- Sc6SiS5 (No. 12), (10-1) face: r2SCAN meta-GGA vacuum work function 2.99 eV
- intermetallic CoNi2Be3 (No. 164), (10-12) face, non-spin-polarized: r2SCAN meta-GGA vacuum work function 5.01 eV